Calculated properties

With SevenNet-0 (machine-learned potential), we obtain for AlBiO$_{3}$ (space group C2/m, no. 12) (biaxially strained by -1% in the (001) plane) (remark: without LO-TO splitting) a highest-frequency Γ mode without LO–TO splitting of 607 1/cm.

Calculations on Sc3BC3 (space group P4/mmm) with GGA-PBEsol yield a formation enthalpy of -0.6 eV per atom.

Calculations on Mg$_{4}$ZnCdS$_{6}$ (space group C2/m, no. 12) (5 GPa) with r²SCAN yield a lattice parameter a of 18.84 Å, a lattice parameter b of 3.632 Å, a length of lattice vector c of 6.301 Å, a crystal density of 3.820 g/cc, a mean nearest-neighbour (NN) spacing of 2.550 Å and a min. Zn–1NN distance of 2.537 Å.

With GGA-PBEsol, we obtain for Nb$_{2}$AuC (space group P6$_{3}$/mmc, no. 194) a DOS within ~0.2 eV of E$_{F}$ of 0.514 states/eV per atom, a G$_{H}$ of 84.09 GPa, an isotropic Young's modulus in the Voigt–Reuss–Hill (VRH) scheme of 223.0 GPa, an elastic modulus C$_{11}$ of 332.4 GPa, an elastic modulus C$_{12}$ of 135.0 GPa and an elastic modulus C$_{13}$ of 162.6 GPa.

Calculations on Ni$_{2}$ZrTiO$_{6}$ (space group R3, no. 146) with GGA-PBEsol yield an effective mass of electrons of 2.26 m_0.

Calculations on ZrTaNb$_{4}$N$_{6}$ (space group P-6m2, no. 187) with GGA-PBEsol yield a bulk modulus B of 330 GPa.

Calculations on ScTlSnBr$_{6}$ (space group P312, no. 149) with GGA-PBEsol yield a volume of 35 A^3/atom.

With AM05, we obtain for TiIrRuGe (space group I-4m2, no. 119) (keeping the TiIrCoGe lattice) a DOS within ~0.2 eV of E$_{F}$ of 0.417 states/eV per atom and a ⟨v$_{F}$⟩ of 5.746 10⁵ m/s.

Calculations on ScZnAlO4 (space group R3m) with mBJ (remark: doubtful) yield an effective mass of electrons of 2.55 m_0.

Calculations on beta-NiMn (uniaxially strained by +1.6% along [110], zero transverse strain) with HSE yield a min. optical phonon freq. at Γ (imag. as negative) of 240.9 1/cm.

With RPA@r2SCAN, we obtain for CdSnN$_{2}$ (space group I-42d, no. 122) a formation enthalpy of 0.1 eV per atom.

With EAM (force field), we obtain for Pd$_{2}$AgAu (space group P2/m, no. 10) a highest Γ-point phonon frequency of the simulation cell of 199.6 1/cm and a ΔH$_{mix}$ relative to PdAg (R-3m) and PdAu (R-3m) of -4.054 meV/atom.

Calculations on Bi$_{4}$S$_{3}$ (space group R-3m, no. 166) with r2SCAN+D3(BJ) yield a min. optical phonon freq. at Γ (imag. as negative) of 14.04 1/cm.

With GGA-PBEsol, we obtain for Co$_{7}$Al (space group Fm-3m, no. 225) a DOS within ~0.2 eV of E$_{F}$ of 1.319 states/eV per atom, a spin polarisation of the electronic states near the Fermi level of -62.16 % and a largest atomic spin magnetic moment of 1.467 Bohr magnetons.

Measurements on unstrained Mn3Pt (phase not stated) find an ordered moment of 3 μB (for Mn, triangular structure, neutron diffraction). Calculations on Mn$_{3}$Pt (space group P6$_{3}$/mmc, no. 194) (keeping the Mn$_{3}$Pb lattice) with DFT-LDA yield a DOS within ~0.2 eV of E$_{F}$ of 0.978 states/eV per atom, a spin polarisation of the electronic states near the Fermi level of -63.11 % and a largest atomic spin magnetic moment of 4.034 Bohr magnetons.

With GGA-PBEsol, we obtain for Ga$_{4}$AlAs$_{2}$N$_{3}$ (space group P1, no. 1) a G$_{H}$ of 68.59 GPa, an isotropic Young's modulus in the Voigt–Reuss–Hill (VRH) scheme of 173.6 GPa, a highest Γ-point phonon frequency of the simulation cell of 602.3 1/cm, a ΔH$_{mix}$ relative to Ga$_{4}$AlN$_{5}$ (I-4) and Ga$_{4}$AlAs$_{5}$ (I-4) of 187.0 meV/atom, a ν$_{VRH}$ of 0.265 and a Vickers hardness predicted by an empirical model of 10.36 GPa.

Calculations on ZrTaAs$_{2}$ (space group P-6m2, no. 187) with GGA-PBEsol yield a min. optical phonon freq. at Γ (imag. as negative) of 84.01 1/cm.

With DFT-LDA, we obtain for CaSn2Se3 (space group P-3m1) (remark: doubtful: the gap is so narrow that the bands may be inverted) an effective mass of electrons of 0.13 m_0.

With GGA-PBEsol, we obtain for Zr$_{2}$N$_{2}$Te (space group P6$_{3}$/mmc, no. 194) (biaxially strained by +2% in the (0001) plane) a min. optical phonon freq. at Γ (imag. as negative) of 70.16 1/cm.

Calculations on LiTaTe$_{2}$ (space group P6$_{3}$/mmc, no. 194) with SCAN0 yield a calculated VBM–CBM gap of 1.7 eV.

With AM05, we obtain for NbVN$_{2}$ (space group Pmm2, no. 25) (superlattice with a 2 + 2 repeat) a volume of 10 A^3/atom.

Calculations on ZrPdCu (space group I4mm, no. 107) with WC yield a DOS within ~0.2 eV of E$_{F}$ of 0.506 states/eV per atom and a ⟨v$_{F}$⟩ of 4.184 10⁵ m/s.

Calculations on WCuSe2 (space group P63mc) with PET-OMat-S (machine-learned potential) yield a G$_{H}$ of 34.75 GPa, an isotropic Young's modulus in the Voigt–Reuss–Hill (VRH) scheme of 93.13 GPa, an elastic modulus C$_{11}$ of 139.9 GPa, an elastic modulus C$_{12}$ of 52.09 GPa, an elastic modulus C$_{13}$ of 89.69 GPa and an elastic modulus C$_{33}$ of 145.2 GPa.

With r²SCAN, we obtain for Zn2SSe (space group I-42d) a highest Γ-point phonon frequency of the simulation cell of 311.6 1/cm.